Calculated properties

glassy 77.3SiO₂–15.3P₂O₅–7.4Y₂O₃ (mol%) by r²SCAN+rVV10 (remark: a learned potential made the glass) → mass density (ρ) 2.66 g/cm3
glassy Si₀.₉₄B₀.₀₆O₀.₃₄₃N₁.₀₈₅ by r²SCAN+rVV10 (remark: a learned potential made the glass) → mass density (ρ) 2.884 g/cm3, E 212.906 GPa, mean number of nearest neighbours around a cation 3.952, average bond length 1.707 angstrom, formation energy E_f -1.435 eV atom⁻¹
glassy 67.5HfO₂–32.5Sc₂O₃ (mol%) by r²SCAN+rVV10 (remark: a learned potential made the glass) → mass density (ρ) 7.020 g/cm3, E 146.575 GPa, mean number of nearest neighbours around a cation 6.159, average bond length 2.110 angstrom, formation energy E_f -3.775 eV atom⁻¹
glassy Sb₁₈Si₇Te₇₀Se₅ by r²SCAN+rVV10 (remark: a learned potential made the glass) → mass density (ρ) 5.497 g/cm3, E 19.098 GPa, mean coordination 2.477, average bond length 2.780 angstrom, formation energy E_f 0.019 eV atom⁻¹
melt-quenched amorphous W₆₄Ta₂₄Cu₁₂ by r2SCAN meta-GGA (remark: a learned potential made the glass) → mass density (ρ) 17.1 g/cm3
melt-quenched amorphous Mo₆₇Si₃₃ by r2SCAN meta-GGA (remark: a learned potential made the glass) → mass density (ρ) 8.203 g/cm3, mean coordination 12.327, average bond length 2.790 angstrom, formation energy E_f -0.077 eV atom⁻¹
glassy Ge₁₇S₅₁Te₃₂ by r²SCAN+rVV10 (remark: a learned potential made the glass) → mass density (ρ) 3.850 g/cm3, E 17.543 GPa, mean coordination 2.387, average bond length 2.380 angstrom, formation energy E_f -0.087 eV atom⁻¹
glassy As₄₃Sb₁₉Se₃₈ by r²SCAN+rVV10 (remark: a learned potential made the glass) → mass density (ρ) 4.911 g/cm3, E 19.572 GPa, mean coordination 2.663, average bond length 2.548 angstrom, formation energy E_f -0.023 eV atom⁻¹
melt-quenched amorphous Co₅₇Ni₂₇Y₁₆ by r2SCAN meta-GGA (remark: a learned potential made the glass) → mass density (ρ) 7.75 g/cm3
glassy 72HfO₂–28WO₃ (mol%) by r²SCAN+rVV10 (remark: a learned potential made the glass) → mass density (ρ) 8.12 g/cm3
glassy Al₀.₅₆Hf₀.₄₄O₀.₆₈₈N₀.₆₈₈ by r²SCAN+rVV10 (remark: a learned potential made the glass) → mass density (ρ) 6.57 g/cm3
amorphous Si57Sc24La19 oxynitride with 27% N by a learned potential → mass density (ρ) 3.768 g/cm3, atomic number density ρ0 75.332 atoms/nm³, mean cation co-ordination number 5.038
amorphous Ti66Ta19Hf15 oxide by r²SCAN+rVV10 (remark: a learned potential made the glass) → mass density (ρ) 5.685 g/cm3, E 118.586 GPa, mean number of nearest neighbours around a cation 5.792, average bond length 1.978 angstrom, formation energy E_f -3.307 eV atom⁻¹
melt-quenched amorphous Ta₇₆Ni₁₂Si₁₂ by r2SCAN meta-GGA (remark: a learned potential made the glass) → mass density (ρ) 14.5 g/cm3
glassy 72SiO₂–28BaO (mol%) by r²SCAN+rVV10 (remark: a learned potential made the glass) → mass density (ρ) 3.47 g/cm3
melt-quenched amorphous W₆₈Si₃₂ by r2SCAN meta-GGA (remark: a learned potential made the glass) → mass density (ρ) 14.715 g/cm3, mean coordination 12.277, average bond length 2.791 angstrom, formation energy E_f 0.143 eV atom⁻¹
glassy 67SiO₂–11.7K₂O–21.2CaO (mol%) by r²SCAN+rVV10 (remark: a learned potential made the glass) → mass density (ρ) 2.436 g/cm3, E 53.734 GPa, mean number of nearest neighbours around a cation 4.966, average bond length 2.161 angstrom, formation energy E_f -2.969 eV atom⁻¹
glassy Si₀.₆₂Ba₀.₃₃Sr₀.₀₅O₀.₈₉₆N₀.₄₈₃ by r²SCAN+rVV10 (remark: a learned potential made the glass) → mass density (ρ) 3.995 g/cm3, E 81.749 GPa, mean number of nearest neighbours around a cation 5.369, average bond length 2.299 angstrom, formation energy E_f -2.436 eV atom⁻¹
melt-quenched amorphous Co₈₂Hf₁₈ by r2SCAN meta-GGA (remark: a learned potential made the glass; some cells are partly ordered) → mass density (ρ) 10.6 g/cm3
amorphous As26Ge21Te43Se10 by r²SCAN+rVV10 (remark: a learned potential made the glass) → mass density (ρ) 5.17 g/cm3
melt-quenched amorphous Co₂₅Cu₁₈.₈Nb₁₈.₈Ti₁₈.₈Zr₁₈.₈ by r2SCAN meta-GGA (remark: a learned potential made the glass) → mass density (ρ) 7.45 g/cm3
glassy Sb₃₃Sn₁₅Se₅₂ by r²SCAN+rVV10 (remark: a learned potential made the glass) → mass density (ρ) 5.51 g/cm3
glassy 69.3ZrO₂–30.7Ta₂O₅ (mol%) by r²SCAN+rVV10 (remark: a learned potential made the glass) → mass density (ρ) 6.71 g/cm3
glassy 47.1B₂O₃–52.9ZnO (mol%) by r²SCAN+rVV10 (remark: a learned potential made the glass) → mass density (ρ) 3.343 g/cm3, E 62.713 GPa, mean number of nearest neighbours around a cation 3.618, average bond length 1.647 angstrom, formation energy E_f -2.235 eV atom⁻¹